RPBE ΔSCF on r²SCAN+rVV10 geometries predicts that an N atom (in H3N2; bonded to 2 H and N, and to Pt of the surface) of the adsorbed product of the step N2H4 → NHNH2* + H* (N2H4 dissociates at a bond to H) on uncovered (111) face of platinum (adsorbed at a surface density of 0.94 × 10¹⁴ per cm²) (remark: the program warned about the relaxation's electronic state; the product may have lower forms) has a core-level N 1s binding energy (from the Fermi level, calibrated to one measured line) of 400.67 eV.
r²SCAN+rVV10 predicts that C54-TiSi2(001), restructured from the clean surface, after adsorbing 3.8 S per nm² (1.57 nm² surface cell) (remark: a rebuilt layer, which a real surface needn't reach) has a mean Bader charge before the modification (surface Si bonded to 1 S of the added atoms) of -0.63 e, a mean Bader charge after the modification (surface Si bonded to 1 S of the added atoms) of 0.01 e, a mean length of the intact back bonds to Si, Ti before the modification (surface Si bonded to 1 S of the added atoms) of 2.569 Å and a mean length of the intact back bonds to Si, Ti after the modification (surface Si bonded to 1 S of the added atoms) of 2.579 Å.
rev-vdW-DF2 predicts that Mo(acac)3 adsorbed on Mo(110) precovered with 3.4 C2H5 per nm² (1.75 nm² cell, acac: acetylacetonate) has a shortest bond from adsorbate Mo to surface Mo of 2.59 Å, a shortest bond from adsorbate C to surface Mo of 2.24 Å, a shortest bond from adsorbate H to surface Mo of 2.02 Å, a shortest bond from adsorbate O to surface Mo of 2.10 Å, a longest C-C bond length within the adsorbate of 1.52 Å and a longest Mo-O bond length within the adsorbate of 2.14 Å.
hybrid DFT (HSE06) predicts that Na on C's site in 3C-SiC (F-43m) (charge +2, 1 unpaired electron, Na relaxed off the site) (remark: its small supercell probably lowers the symmetry; from a small supercell, whose images affect the defect strongly; rough, as an atom is too loosely held to be harmonic) has a stretching force constant between Na and Si (the 2 nearest Si among the neighbors of Na and of its starting site) of 8.7 eV/Å² and a stretching force constant between Na and Si (the 3rd to 4th nearest Si among the neighbors of Na and of its starting site) of 4.2 eV/Å².
harmonic transition-state theory on RPBE//rev-vdW-DF2 gives the reaction HfHCpCl2* → HfHCpCl* + Cl* on Hf/N-terminated HfN(100) a log10 of the forward rate constant in s⁻¹ (200 °C) of 8.8, a log10 of the forward rate constant in s⁻¹ (300 °C) of 9.4, a log10 of the forward rate constant in s⁻¹ (400 °C) of 9.9 and a log10 of the backward rate constant in s⁻¹ (300 °C, per site at unit coverages) of 7.8.
DFT (r2SCAN) gives the 12 O atoms (those within 4 Å of the defect) at interstitial H (charge -1; as H on metal; nearest metals In at 1.9 Å, In at 2.2 Å, Ga at 2.8 Å, Zn at 2.9 Å and In at 2.9 Å) in amorphous mixed oxide of indium, gallium and zinc in the atomic proportions 3:1:1 (remark: not checked against measurements; a learned potential made the glass; usually not the lowest form at this charge; without the cell's charged background, about 0.2 eV higher per unit of positive charge) a mean initial-state O 1s binding-energy shift (relative to the same atoms without the defect) of -0.20 eV.
DFT (r2SCAN) gives As replacing Ga near the interface between a HfO2 overlayer and GaAs(110) (GaAs side of interface 2, 7.1 Å in, lower GaAs (110) face against HfO2, 4 As first neighbours) (remark: one site in one model; the same calculation in HSE06 missed its lab check) an effective correlation energy U (charge +1) of 0.39 eV, an effective correlation energy U (charge 0) of 0.84 eV and an effective correlation energy U (charge -1) of -0.18 eV.
r²SCAN on r²SCAN+rVV10 geometries predicts that a V atom (in ClHO2V; bonded to 2 O and Cl, and to O of the surface) of the adsorbed product of the step O-VOCl2* + H2O → O-VOCl(OH)* + HCl (earlier: VOCl3 binds at O-H and loses Cl as HCl) on α-cristobalite SiO2(101) surface with 4.9 single silanol groups per nm² (adsorbed at a surface density of 0.61 × 10¹⁴ per cm²) (remark: the product may have lower forms) has a Bader charge of V (ground state) of 2.14 e.
DD-r²SCAN predicts that Mn_{Zr} in monoclinic zirconia (total magnetic moment 4 μB for q = +1 and 3 μB for q = 0) (remark: the spin is unsure; such values missed their lab check) has an effective phonon energy (charge +1, along the +1/0 configuration coordinate) of 33 meV, a relaxation energy (charge 0, from the geometry of charge +1) of 1.22 eV, a Huang Rhys factor (charge 0, from the geometry of charge +1) of 32, an effective phonon energy (charge 0, along the +1/0 configuration coordinate) of 33 meV and an emission width at 0 K (electron capture at charge +1) of 0.54 eV.
LAK on r²SCAN geometries predicts that an O atom (bonded to 4 Zn; 2.95 Å from the defect) at interstitial H (charge -1; as H on metal; nearest metals Zn at 1.6 Å, Zn at 1.8 Å, Zn at 2.9 Å, In at 2.9 Å and In at 3.1 Å) in amorphous In-Zn oxide (In:Zn = 2:1) (remark: such values missed their lab check; a learned potential made the glass; usually not the lowest form at this charge) has a quadrupole coupling C_Q of ¹⁷O of 2.04 MHz.
hybrid DFT (HSE06) gives a gallium vacancy near the interface of Al2O3 with the As-terminated (001) surface of In0.5Ga0.5As (depth 8.3 Å into In0.5Ga0.5As from interface 1 (top As-terminated In0.5Ga0.5As(001)/Al2O3 interface), bonded to 4 As) (remark: one site in one model; the defect moves or rebonds away from this site) a net spin moment (charge state 0) of 1 μB, a shortest distance across the vacancy, As-As (charge state 0) of 2.48 Å and a largest Hirshfeld spin of one atom, on Ga (charge state 0) of 0.35 μB.
r²SCAN+rVV10 on rescaled rev-vdW-DF2 geometries predicts that inward migration of O at the mixed Ru/Si-terminated (110) surface of CsCl-type RuSi (9.6 O/nm² adlayer (7/cell), weakest-bound atom, subsurface ≤ 2.15 Å deep → 2.15–4.3 Å deep, most stable site of each range, rest on the surface) (remark: not checked against measurements; the layer reconstructs the surface, and other reconstructions may be lower; a whole plane shifted sideways, so it may depend on the slab's size; metastable, as a structure with another adatom moved lies lower; the saddle leads to a state with another adatom moved; not the effective barrier, as the route passes a lower minimum that would trap the atom) has an energy of the saddle point relative to the starting site (without zero-point energy) of 3.08 eV.